Calculated properties

Σ3 (111)[1-10] symmetric tilt CSL boundary in CsCl-type IrAl with Al substituted by Mg, substituting on the most open Al site, one solute atom per 0.62 nm² | r²SCAN (remark: not checked against measurements) | impurity segregation energy with respect to a substitutional lattice site in bulk IrAl (negative if bound): -0.08 eV